Simulation summary

GGA-PBEsol predicts that tetragonal GaSb3Zr2 (P-4m2, no. 115) has a density of states within about 0.2 eV of the Fermi level of 0.361 states/eV per atom, a shear modulus (Hill average) of 71.09 GPa, a Young's modulus (Hill average) of 172.9 GPa, an elastic constant C11 of 178.6 GPa, an elastic constant C12 of 65.77 GPa and an elastic constant C13 of 56.92 GPa.

BEEF-vdW gives triclinic B3KS5 (P1, no. 1) (+1.2% [010] uniaxial strain) a volume of 22 Å³/atom.

HISS predicts that monoclinic HgS2Se2Zn3 (Pm, no. 6) has a theoretical band gap of 2.3 eV.

r2SCAN meta-GGA gives tetragonal FH2K2Rb (I4/mmm, no. 139) (biaxially strained by +0.75% in the (001) plane) a volume of 23 Å³/atom.

r2SCAN meta-GGA predicts that tetragonal CoNdSi3 (I4mm, no. 107) has a density of states within about 0.2 eV of the Fermi level of 0.991 states/eV per atom, a spin polarisation near the Fermi level of 70.10 % and a largest spin moment on one atom of 3.172 μB.

PET-OMAD-S (machine-learned potential) predicts that tetragonal AgAuIn4 (P4/mmm, no. 123) has an energy of mixing from AuIn2 and AgIn2 in the Fm-3m structure of 1.943 meV/atom.

SevenNet-l3i5 (machine-learned potential) predicts that Nb4InC2Se (P-6m2) has a formation energy of -0.6 eV/atom.

HSE06 hybrid DFT gives YFeSi2 (C2/m) a theoretical band gap of 0.0 eV.

r2SCAN meta-GGA gives tetragonal Ag6NbS8Ta (P-4m2, no. 115) a static dielectric constant of 5.

MACE-MPA-0 (machine-learned potential) gives monoclinic CGe3HfSi2Ta (Cm, no. 8) a shear modulus (Hill average) of 21.27 GPa, a Young's modulus (Hill average) of 58.78 GPa, a Poisson's ratio (Hill average) of 0.382, a longitudinal speed of sound in a polycrystal of 3.879 km/s, a transverse speed of sound in a polycrystal of 1.695 km/s and an elastic Debye temperature of 217.0 K.

DFT-LDA predicts that hexagonal AuCoTa (P6_3/mmc, no. 194) (remark: doubtful) has a density of states within about 0.2 eV of the Fermi level of 0.761 states/eV per atom.

PET-MAD-S 1.6 (machine-learned potential) gives tetragonal Ge2TaV2W (P4mm, no. 99) (remark: doubtful: the cell is unstable against strain in DFT) a shear modulus (Hill average) of 47.86 GPa, a Young's modulus (Hill average) of 133.0 GPa, an elastic constant C11 of 234.7 GPa, an elastic constant C12 of 232.7 GPa, an elastic constant C13 of 122.6 GPa and an elastic constant C33 of 380.0 GPa.